DFT-r2SCAN run on NbRhBa2O6 (space group Fm-3m, #225) finished: gap slope with pressure = 21.2 meV/GPa, calculated gap slope with log volume = -3.73 eV, calculated least direct gap slope with log volume = -3.76 eV, hydrostatic bulk modulus = 176 GPa